Simulation summary

Formula  System  Functional  Result
gaseous CoCp(C4H6)⁺  doublet, cation of: (butadiene)(cyclopentadienyl)cobalt  ωB97X-D3(BJ)  length of the shortest bond between central Co and ligand C 2.042 angstrom; maximum Co–C distance (central atom to ligand) 2.128 angstrom; C4H6-Co-Cp angle 162 degrees
gaseous CoCp(CO)(SMe2)⁺  doublet, cation of: carbonyl(cyclopentadienyl)(dimethyl sulfide)cobalt  ωB97X-D3(BJ)  length of the shortest bond between central Co and ligand C 1.827 angstrom; maximum Co–C distance (central atom to ligand) 2.137 angstrom; cobalt–sulfur distance 2.225 angstrom; ∠(C–Co–Cp_cent) 127 degrees; C–Co–S angle 101 degrees; θ(Cp-Co-S) 128 degrees
gaseous CoCp(CO)(py)⁺  doublet, cation of: carbonyl(cyclopentadienyl)(pyridine)cobalt  ωB97X-D3(BJ)  length of the shortest bond between central Co and ligand C 1.840 angstrom; maximum Co–C distance (central atom to ligand) 2.134 angstrom; cobalt–nitrogen distance 1.953 angstrom; ∠(C–Co–Cp_cent) 127 degrees; C–Co–N angle 98 degrees; θ(Cp-Co-N) 131 degrees
gaseous Co(EtCp)F  name: (ethylcyclopentadienyl)fluorocobalt  ωB97X-D3(BJ)  length of the shortest bond between central Co and ligand C 2.168 angstrom; maximum Co–C distance (central atom to ligand) 2.272 angstrom; cobalt–fluorine distance 1.789 angstrom; EtCp-Co-F angle 159 degrees
gaseous CoCp(CO)(OH2)⁺  doublet, cation of: aqua(carbonyl)(cyclopentadienyl)cobalt  ωB97X-D3(BJ)  length of the shortest bond between central Co and ligand C 1.850 angstrom; maximum Co–C distance (central atom to ligand) 2.132 angstrom; Co–O distance (center to ligand) 1.966 angstrom; ∠(C–Co–Cp_cent) 125 degrees; C–Co–O angle 100 degrees; θ(Cp-Co-O) 135 degrees